DFT results

| compound | system | theory | remark | calculated mean energy of the lowest Bi p level in the gap (above the valence band edge) [eV] | calculated bottom of the lowest Bi p level in the gap (above the valence band edge) [eV] | calculated top of the lowest Bi p level in the gap (above the valence band edge) [eV] | filling of the lowest Bi p level in the gap [%] | share on Bi of the lowest Bi p level in the gap [%] |
|---|---|---|---|---|---|---|---|---|
| 4H-SiC (P63mc) with Bi on 1.56% of the C sites (7.6×10²⁰ cm⁻³) | periodic array of neutral dopants, site beside 4 Si (hexagonal), at the undoped r2SCAN lattice, site symmetry 3m, no spin-orbit coupling | HSE06 on r2SCAN geometries | not checked against measurements; another form is close in energy, and other methods may prefer it; the valence band edge is ill-defined | 0.020 | -0.050 | 0.11 | 100 | 29 |